Compound, Case, Theory, Remark, "Lowest of the three principal elastic dipole components, charge +1, Fermi level pinned to the VBM (positive = lattice dilation) [eV]", "Intermediate principal double-force moment of the defect (elastic dipole, positive = expansive), charge +1, Fermi level at the top of the valence band [eV]", "Maximum principal elastic dipole, charge +1, EF − E_VBM = 0 (positive for expansion) [eV]"
β-trisilicon tetranitride, "oxygen–carbon complex (O_i–C_N), in its lowest form at each charge", DFT-r2SCAN, not checked against measurements, 7.5, 23.0, 29.4